Calculated properties

According to r2SCAN+rVV10, a lone aluminum adatom at a B step on Al(111) whose edge has magnesium in every second site (remark: the added element's arrangement is assumed) has a nearest-neighbor Al distance at the step foot of 2.63 Å and a magnitude of the Hirshfeld spin moment at the step's foot of 0.00 Bohr magnetons.